When a (111) slab of cubic Ce1 O16 Th7 (#225) is calculated with r2SCAN (remark: on the first side of (111), O next to Th, H to O), the energy of H2O's fragments side by side in the try's functional is -0.79 eV.